Computed values

A surface Co atom (bonded to 7 Si, and to Cl and Mo of the adsorbate; 0.4 Å below the adsorbate-free surface's top heavy atom) beside reacted MoOCl4 (split into Cl2MoO (on Co and Si), Cl (on Si) and Cl (on Co and Si)) on CoSi2(111) without adsorbates, its outer trilayer consisting of one Co plane between two Si planes (adsorbed at a surface density of 0.91 × 10¹⁴ per cm²) was studied in r2SCAN+rVV10 (remark: other products may be lower), where its minimum bond distance r_min(Co–Si) equals 2.35 Å, its max. Co-Si bond distance equals 2.46 Å, its bond length between surface Co and adsorbate Cl equals 2.42 Å and its bond length between surface Co and adsorbate Mo equals 2.59 Å.